Computed values

[harmonic transition-state theory on r2SCAN+rVV10//rev-vdW-DF2] Si₃H₈* + Br* → SiH₃SiH₂SiH₂* + HBr* on the Si-terminated C49-TiSi₂(021) surface (lattice parameters a < c < b) (remark: the same calculation in rev-vdW-DF2 missed its lab check on barriers; an adsorbate has partly split): base-10 logarithm of the per-site forward rate constant in s⁻¹ at 200 °C and unit coverages = -1.4, base-10 logarithm of the per-site forward rate constant in s⁻¹ at 300 °C and unit coverages = 1.3, base-10 logarithm of the per-site forward rate constant in s⁻¹ at 400 °C and unit coverages = 3.1
[HSE06 on r2SCAN geometries] amorphous InGaZnO4 of low density (5.24 g/cm³), Zn atom (bonded to 4 O at 1.86 to 2.17 Å), defect-free, quenched sample 2 (remark: such values missed their lab check; a learned potential made the glass): ⁶⁷Zn quadrupolar coupling constant C_Q = -40.7 MHz
[r2SCAN+rVV10] a free-standing (-111) film of 5 cation layers cut from monoclinic (P21/c) ZrO2, at +3% biaxial strain, bare (remark: the same calculation in HSE06 missed its lab check; the k-mesh can miss a band edge): ionisation energy from the bulk band edge (mean of both faces) = 7.00 eV
[rev-vdW-DF2] BO adsorbed on Al-terminated Al3Ti(110): total net Bader charge summed over the adsorbate atoms = -1.48 e, work function shift on adsorption at 1 adsorbate per 1.4 nm² = 0.12 eV, harmonic ν_max of the adsorbate = 1326 cm-1
[PBEsol] coincidence interface of NiAl(110) with Ru(0001), matched at 8:15 surface cells, rotated by 30°, Ru strained by -0.2% and -2.2% (remark: not checked against measurements; an idealized interface): W_sep for cleavage within the NiAl, interfacial NiAl layer left on the interface = 3.66 J/m²
[r2SCAN+rVV10] bilayer α-In₂Se₃ (tetrahedral sides facing away from each other) sliding from AbBcA BaCcB to AbBcA CbAaC stacking, at +2% biaxial strain, sites lettered from the bottom, anions in capitals (remark: this method missed its lab check): shear domain-wall width w from the Frenkel-Kontorova (FK) model = 3.26 nm
[r2SCAN+rVV10] Cl atom adsorbed on the clean Ir(111) surface, coverage 0.98 per nm²: adsorption-induced deformation energy of the surface = 0.14 eV, ΔE_int of the deformed adsorbate and slab = -3.40 eV, nonlocal vdW term of the adsorption energy = -0.22 eV, change in zero-point vibrational energy on adsorption = 0.03 eV, highest-frequency harmonic mode of the adsorbate = 245 cm-1
[PBE0-D3(BJ)//ωB97X-D3(BJ)] gas-phase dissociative electron attachment e⁻ + SiH3(nBu) → SiH3⁻ + nBu (remark: not checked against measurements): 0 K thermochemical limit for the reaction = 2.14 eV